DFT results

One impact of a neutral 25 eV Xe atom on fluorinated monoclinic HfO₂(1̄11) at a coverage of 18.3 F nm⁻² (incident at 0° to the surface normal, trajectory 1.14 Å from F (height 1.0 Å above the top) and 1.30 Å from Hf (depth 0.5 Å below the top), 0 K slab) was studied in r2SCAN (remark: not checked against measurements; one trajectory, not a mean; too near zero to tell its sign), where its post-impact energy of the relaxed slab and all species leaving it, kinetic energy excluded, with respect to the original slab and the isolated projectile equals 0.00 eV.
Within r2SCAN, one impact of a neutral 15 eV He atom on bare W(100) slab (0 K slab, normal-incidence trajectory whose line lies 1.46 Å and 1.59 Å from two W atoms at the top) (remark: not checked against measurements; one trajectory, not a mean; too near zero to tell its sign) is found to have a post-impact energy of the relaxed slab and all species leaving it, kinetic energy excluded, with respect to the original slab and the isolated projectile of -0.11 eV.
Within r2SCAN+rVV10 on r2SCAN geometries, one impact of a neutral 50 eV Xe atom on Cl-terminated Si(100)-(2×1) (one Cl per dimer atom) (vertical incidence, aimed 0.1 Å from the highest Si, line passing 0.75 Å from an Cl at z = +1.9 Å and 0.10 Å from an Si at z = 0 (z up from the top), slab 0 K) (remark: not checked against measurements; a longer run might end differently; not converged with the k-mesh; one trajectory, not a mean) is found to have a post-impact energy of the relaxed slab and all species leaving it, kinetic energy excluded, with respect to the original slab and the isolated projectile of 7.88 eV.
Within r2SCAN, one impact of a neutral 35 eV Ar atom on F- and NH-containing amorphous Si₃N₄ after atomic rearrangement (incident at 0° to the surface normal, trajectory 1.77 Å from H (height 0.7 Å above the top) and 1.30 Å from a top-level N, 0 K slab) (remark: not checked against measurements; a longer run might end differently; one trajectory, not a mean; a learned potential made the glass) is found to have a post-impact energy of the relaxed slab and all species leaving it, kinetic energy excluded, with respect to the original slab and the isolated projectile of 0.68 eV.
Within RPBE on r2SCAN geometries, one impact of a neutral 50 eV Ar atom on bare Cu(111) slab (0 K slab, normal-incidence trajectory whose line lies 1.39 Å and 1.43 Å from two Cu atoms at the top) (remark: not checked against measurements; a longer run might end differently; one trajectory, not a mean) is found to have a post-impact energy of the relaxed slab and all species leaving it, kinetic energy excluded, with respect to the original slab and the isolated projectile of 1.38 eV.
One impact of a neutral 35 eV Ar atom on Si₀.₅Ge₀.₅(100)-2×1 passivated with one chlorine atom per dimer atom (incidence 0° from the normal, target 0.1 Å from the centre of the widest open gap between the top atoms, straight path 1.85 Å from Ge located 1.2 Å below the top and 0.23 Å from Ge located 2.5 Å below the top, T_slab = 0 K) was studied in RPBE on r2SCAN geometries (remark: not checked against measurements; the slab is thin for this impact; one trajectory, not a mean), where its post-impact energy of the relaxed slab and all species leaving it, kinetic energy excluded, with respect to the original slab and the isolated projectile equals 6.03 eV.